Simulation summary

Task: estimate the r2SCAN result for a self-supporting film (orientation (100), thickness 1.06 nm) of titanium(III) nitride (TiN) (space group Fm$\bar{3}$m) (5 atomic layers, with 5.6 O atoms/nm² adsorbed in an ordered layer on the top face) (remark: partly reconstructed from the ideal cut).
Answer: O height above the topmost atom of the film 1.63 Å and shortest O(ads)–Ti interatomic distance 1.63 Å